Calculated properties

[PBE+D3(BJ)] S1 Se1 Sn1 [#11]: enthalpy of formation = -0.46 eV per atom
[GGA-PBEsol] Ag2 Cu1 Rh1 [#65]: enthalpy of formation = 0.20 eV per atom
[LDA] Ge1 N2 O1 Si1 [#9]: enthalpy of formation = -1.42 eV per atom
[PBEsol+D3] Ga1 In3 Se4 [#11] (remark: doubtful: it includes the strain energy of another functional's geometry): enthalpy of formation = -0.50 eV per atom
[LDA] Br1 O1 Ti1 [#59] (remark: doubtful: it includes the strain energy of another functional's geometry): enthalpy of formation = -2.53 eV per atom
[WC] W2MoSi6 [C2/m] (remark: doubtful: it includes the strain energy of another functional's geometry): enthalpy of formation = -0.46 eV per atom
[GGA-PBEsol] Pd3 Pt1 S4 Se4 [#2]: enthalpy of formation = -0.29 eV per atom
[SevenNet-l3i5 (machine-learned potential)] Bi1 Pb1 [#123]: enthalpy of formation = 0.03 eV per atom